First-principles data

Zn₅SSe₃Te (space group R3m) by DFT (r2SCAN) -> formation energy -0.48 eV per atom
PtNbTa₂ (space group P4/mmm) by DFT (r2SCAN) -> formation energy -0.36 eV per atom
La₂CSe (space group P6₃/mmc) by DFT (PBEsol) -> formation energy -0.96 eV per atom
Pt₂MoZr₃ (space group P4/mmm) by mBEEF (remark: doubtful: it includes the strain energy of another functional's geometry) -> formation energy -0.77 eV per atom
BiTlSTe (space group R3m) by PET-OMAD-S (machine-learned potential) -> formation energy -0.34 eV per atom
TiLa₂CaO₆ (space group C2/m) by MACE-MPA-0+D3(BJ) (machine-learned potential) -> formation energy -3.52 eV per atom
HgPb₂Se₂Te (space group P3̄m1) by DFT (PBEsol) -> formation energy -0.31 eV per atom
AlWS₄ (space group C2/m) by optB88-vdW (remark: doubtful: it includes the strain energy of another functional's geometry) -> formation energy -0.87 eV per atom
GaPd₅Zr (space group P4/mmm) by SevenNet-0 (machine-learned potential) -> formation energy -0.66 eV per atom
Ba3Au2Hg2As4 (space group P-3m1) by hybrid DFT (HSE06) -> formation energy -0.82 eV per atom
Na₂RbH₂F (space group I4/mmm) by RPA@r2SCAN -> formation energy -1.10 eV per atom
Mg4ZnCdS6 (space group C2/m) by DFT (r2SCAN) -> formation energy -1.35 eV per atom
InTmGd (space group P6₃/mmc) by DFT (PBEsol) -> formation energy -0.46 eV per atom
AuRb₄Br₂Cl (space group P2/m) by optB88-vdW (remark: doubtful: it includes the strain energy of another functional's geometry) -> formation energy -1.67 eV per atom
Hf3ZrO8 (space group P2/m) by SevenNet-0+D3(BJ) (machine-learned potential) -> formation energy -3.56 eV per atom
Rb5NaH6 (space group P-62m) by optB88-vdW -> formation energy -0.11 eV per atom